crystal, symmetry, case, theory, remark, "near-Fermi-level density of states (DOS, window half-width ≈ 0.4 eV) [states/eV per atom]"
Rb2PdAgF6, I4/mmm, "neutral F vacancy (site 1 of 2), 30-atom cell", SG4, -, 0.231
δ-Pd₂Al₃, -, -, r2SCAN, -, 0.224
Cu3AsS4, I-42m, "Ga substituting for As, 1 in 5", PBEsol, -, 0.360
Mg2ScSn, P4/mmm, "Sb substituting for Sn, 1 in 8", SOGGA, -, 0.430
Sc8C3N, R-3m, "neutral Sc vacancy (next to 2 C and 1 N), 24-atom cell", HSE06, -, 0.414
Zr₇C₃N₄, "C2/m, no. 12", "P replacing N (PN) (site 1 of 2), 1 in 12", HSE06, -, 0.217
MgSc2Al9, P4/mmm, -, HSE06, -, 0.314
Ti₃Ta₂NbRu₆, "I4/mmm, no. 139", "neutral Nb on the Ti site (NbTi) (site 1 of 2), 24-atom cell", r2SCAN, -, 1.087
Y6InTe5, C2/m, -, r²SCAN+SOC, -, 0.413
YRu2Ga2B, P4/mmm, "Cu substituting for Ru, 1 in 8", r²SCAN+rVV10, -, 0.380
Ca₆Mg₂O, "Fm3̄m, no. 225", "N replacing O (NO), 1 in 4", r2SCAN, -, 0.745
Ru₆NiCu₂Al₅, "P4mm, no. 99", -, HSE12s, -, 0.699
Zr₄InGeN₂, "P6̄m2, no. 187", "neutral N self-interstitial (Nᵢ), 32-atom cell", vdW-DF-cx, -, 0.424
La₂NTe, "Cccm, no. 66", "Br replacing Te (BrTe), 1 in 8", LDA, -, 0.533
YNpH4, P4/mmm, -, PBEsol, "doubtful: the average over energy may be far from the value at the Fermi level itself, and can even change the other way", 0.831
ordered Mg₀.₅Cd₁.₅TaPd₉, "I4mm, no. 107", -, HSE06, -, 0.416